Calculated properties

[r2SCAN meta-GGA] Zr-Ni-Al compound Zr2NiAl3 (space group P63/mmc, No. 194): net moment = 0.28 μB per atom
[r2SCAN meta-GGA] NiS (nickel sulfide) (space group P42/m, No. 84): net moment = 0.00 μB per atom
[r2SCAN meta-GGA] Li3EuCu5 (space group R-3m): net moment = 0.81 μB per atom
[r²SCAN+U] CrB2O4 (space group P21/c) (remark: the magnetic order is undecided): net moment = 0.57 μB per atom
[r2SCAN meta-GGA] BaFeO2F (space group Pma2, No. 28): net moment = 0.00 μB per atom
[r²SCAN+U] Al3VO6 (aluminum vanadium oxide) (space group P-1, No. 2): net moment = 0.00 μB per atom
[r²SCAN+U] Li4Mo5F19 (space group C2/c): net moment = 0.00 μB per atom
[r2SCAN meta-GGA] Re3PS3 (space group R-3, No. 148): net moment = 0.00 μB per atom
[r2SCAN meta-GGA] CoZr4N4 (cobalt zirconium nitride) (space group Cmcm, No. 63) (remark: the magnetic order is undecided): net moment = 0.14 μB per atom
[DFT (PBE)] TbDy2O3Cl3 (space group Cmme, No. 67) (remark: 4f moments left out): net moment = 0.00 μB per atom
[r²SCAN+rVV10] CsEuBr2Cl (space group Pnma): net moment = 1.40 μB per atom
[HSE06 hybrid DFT] Li4SiO4 (space group P-43n): net moment = 0.00 μB per atom
[r²SCAN+rVV10] EuBiO2Br2 (space group P4mm) (remark: the magnetic order is undecided): net moment = 1.00 μB per atom
[DFT (PBE)] Tb-Pd-In compound TbPd5In4 (space group R-3m, No. 166) (remark: 4f moments left out): net moment = 0.00 μB per atom
[r2SCAN meta-GGA] Ba-Au-Ga compound BaAu4Ga4 (space group I422, No. 97): net moment = 0.00 μB per atom
[r2SCAN meta-GGA] Sr2YbRuO6 (space group P21/c): net moment = 0.00 μB per atom
[r²SCAN+rVV10] Na3Li7S5 (sodium lithium sulfide) (space group I4mm, No. 107): net moment = 0.00 μB per atom
[r²SCAN+U] Fe7O12 (iron oxide) (space group R-3, No. 148): net moment = 0.11 μB per atom
[r2SCAN meta-GGA] K2HgIn2O5 (space group P-1): net moment = 0.00 μB per atom
[r2SCAN meta-GGA] TaV2PN (space group Cmcm, No. 63): net moment = 0.00 μB per atom
[r²SCAN+rVV10] NaAuO2 (sodium gold oxide) (space group Cmcm, No. 63): net moment = 0.00 μB per atom
[r2SCAN meta-GGA] LiCa2ReH6 (lithium calcium rhenium hydride) (space group Fm-3m, No. 225): net moment = 0.00 μB per atom
[r2SCAN meta-GGA] SrLaC3 (strontium lanthanum carbide) (space group I213, No. 199): net moment = 0.18 μB per atom
[r²SCAN+rVV10] Rb2SrBr4 (space group I4/mmm): net moment = 0.00 μB per atom
[r2SCAN meta-GGA] Cs2NaVF6 (cesium sodium vanadium fluoride) (space group R-3m, No. 166): net moment = 0.00 μB per atom
[r2SCAN meta-GGA] VNiSb (vanadium nickel antimonide) (space group F-43m, No. 216): net moment = 0.67 μB per atom
[r2SCAN meta-GGA] Na2CdSbS4 (space group P-4, No. 81): net moment = 0.00 μB per atom
[r²SCAN+U] Li3Fe2O6 (lithium iron oxide) (space group Fdd2, No. 43): net moment = 0.00 μB per atom
[DFT (PBE)] U2Ru3Si (uranium ruthenium silicide) (space group R-3m, No. 166): net moment = 0.21 μB per atom
[DFT (PBE)] Sr3Fe2O5Cl2 (space group I4/mmm, No. 139): net moment = 0.00 μB per atom
[DFT (PBE)] RbMn2S2 (rubidium manganese sulfide) (space group I4/mmm, No. 139): net moment = 0.00 μB per atom
[r²SCAN+rVV10] LiBaBr3 (lithium barium bromide) (space group Pm-3m, No. 221): net moment = 0.00 μB per atom